Formula	Space group	Case	Functional	Remark	Result
ScAlN2	P3m1, #156	at 5 gigapascals	r²SCAN	doubtful	reciprocal of the direction-averaged inverse hole effective mass 5.794 mₑ
Na4Br3Cl	Pm-3m	+2% biaxial strain in the (001) plane	r²SCAN	-	reciprocal of the direction-averaged inverse hole effective mass 1.131 mₑ; E_strain 3.400 meV/atom; half-trace of the in-plane stress tensor (compression negative) 1.069 GPa
W3MoSe8	Pmm2, #25	-	PBE+D3(BJ)	-	reciprocal of the direction-averaged inverse hole effective mass 0.858 mₑ
Cd5ZnSSe5	Cm, #8	uniaxial ε_[010] = +2.4%, ε_⊥ = 0	GGA-PBE	-	reciprocal of the direction-averaged inverse hole effective mass 0.212 mₑ; E_strain 3.097 meV/atom; axial stress under uniaxial loading (tensile positive) 1.696 GPa
CaBeS4	P21/c	-	GGA-PBE	doubtful	reciprocal of the direction-averaged inverse hole effective mass 0.469 mₑ
Sc3GaAl2N6	Cm, #8	under +1.12% shear between [100] and [001]	GGA-PBEsol	-	reciprocal of the direction-averaged inverse hole effective mass 1.516 mₑ; E_strain 0.488 meV/atom; τ 1.148 GPa
InGaP2	R3m, #160	(0001)-plane biaxial strain: +2%, cell clamped out of plane	GGA-PBE	-	reciprocal of the direction-averaged inverse hole effective mass 0.130 mₑ; E_strain 8.685 meV/atom; half-trace of the in-plane stress tensor (compression negative) 2.903 GPa
Cd2SnSiO6	R3, #146	constrained to the Mg2SnSiO6 lattice	GGA-PBE	doubtful	reciprocal of the direction-averaged inverse hole effective mass 1.888 mₑ
TaNbO5	P2/m, #10	under +0.75% shear between [001] and [010]	r²SCAN	-	reciprocal of the direction-averaged inverse hole effective mass 1.728 mₑ; E_strain -0.061 meV/atom; τ 0.234 GPa
WMoTe4	P-6m2	-	rSCAN	doubtful	reciprocal of the direction-averaged inverse hole effective mass 0.541 mₑ
SrAl2HfO6	P-3m1	-	DFT-LDA	-	reciprocal of the direction-averaged inverse hole effective mass 1.430 mₑ
HfZnO3	R32, #155	uniaxial ε_[0001] = +2.25%, ε_⊥ = 0	GGA-PBEsol	-	reciprocal of the direction-averaged inverse hole effective mass 1.662 mₑ; E_strain 4.074 meV/atom; axial stress under uniaxial loading (tensile positive) 5.224 GPa
MgPb2TeO6	Fm-3m, #225	biaxial ε_∥ = +0.75%, (001) plane	AM05	doubtful	reciprocal of the direction-averaged inverse hole effective mass 1.517 mₑ
cubic double perovskite MgSr2TeO6	Fm-3m	-	LAK	doubtful	reciprocal of the direction-averaged inverse hole effective mass 1.149 mₑ
GaAl2Sb3	Imm2, #44	+2.25% [010] uniaxial strain	mBJ	-	reciprocal of the direction-averaged inverse hole effective mass 0.191 mₑ
InGa3Al2N6	Cm, #8	-	revTPSS	doubtful	reciprocal of the direction-averaged inverse hole effective mass 0.554 mₑ
WN2	Fd-3m, #227	+4.5% [001] uniaxial strain	r²SCAN	doubtful	reciprocal of the direction-averaged inverse hole effective mass 0.223 mₑ
cubic BaTiO3	Pm-3m, #221	biaxial ε_∥ = -1.5%, (001) plane	GGA-PBEsol	doubtful	reciprocal of the direction-averaged inverse hole effective mass 1.107 mₑ
colquiriite LiCaAlF6	-	biaxial ε_∥ = -0.75%, (0001) plane	GGA-PBEsol	doubtful	reciprocal of the direction-averaged inverse hole effective mass 8.001 mₑ
PbGeMoO6	P312, #149	-	GGA-PBE	-	reciprocal of the direction-averaged inverse hole effective mass 0.636 mₑ; isotropic shear modulus μ (Hill approximation) 36.01 GPa; Hill Young's modulus E_H 95.96 GPa; elastic constant C11 204.0 GPa; elastic constant C12 118.7 GPa
CuInCl4	C2/m, #12	-	PBE+D3(BJ)	doubtful	reciprocal of the direction-averaged inverse hole effective mass 3.381 mₑ
SrFBr	P4/nmm, #129	constrained to the SrFCl lattice	GGA-PBEsol	-	reciprocal of the direction-averaged inverse hole effective mass 0.960 mₑ
CdZnSn2O6	R3	-0.75% biaxial strain in the (10-10) plane	GGA-PBE	doubtful	reciprocal of the direction-averaged inverse hole effective mass 2.906 mₑ
Al3B5N8	Pmm2	at 1 GPa	rev-vdW-DF2	doubtful	reciprocal of the direction-averaged inverse hole effective mass 1.227 mₑ
MoWO6	P4/mmm, #123	-	r²SCAN	doubtful	reciprocal of the direction-averaged inverse hole effective mass 1.826 mₑ
LaScAl2O6	P-3m1	-	GGA-PBE	-	reciprocal of the direction-averaged inverse hole effective mass 1.740 mₑ
Ga3P2As	Imm2, #44	+2.4% [001] uniaxial strain	r²SCAN	-	reciprocal of the direction-averaged inverse hole effective mass 0.186 mₑ; E_strain 3.760 meV/atom; axial stress under uniaxial loading (tensile positive) 2.428 GPa
Al5InAsSb5	Cm, #8	-	r²SCAN	-	reciprocal of the direction-averaged inverse hole effective mass 0.188 mₑ
LiAg3Cl4	P-43m, #215	-	GFN1-xTB (tight binding)	doubtful	reciprocal of the direction-averaged inverse hole effective mass 3.701 mₑ
LiC	Immm, #71	biaxial ε_∥ = -1.5%, (100) plane	GLLB-SC	-	reciprocal of the direction-averaged inverse hole effective mass 2.085 mₑ
SbNbO4	Cmmm, #65	-	GGA-PBE	doubtful: the gap is so narrow that the bands may be inverted	reciprocal of the direction-averaged inverse hole effective mass 0.758 mₑ
Sn4S7Se	Cm	+1.5% biaxial strain in the (100) plane	PBE+D3(BJ)	-	reciprocal of the direction-averaged inverse hole effective mass 0.629 mₑ; E_strain 4.273 meV/atom; half-trace of the in-plane stress tensor (compression negative) 1.985 GPa